orthorhombic CZTS (Cu₂ZnSnS₄) in Pmn2₁ was studied in hybrid DFT (HSE06), where its computed minimum direct band gap equals 1.22 eV, its computed band gap in the presence of spin-orbit coupling equals 1.22 eV and its computed direct band gap with SOC equals 1.22 eV.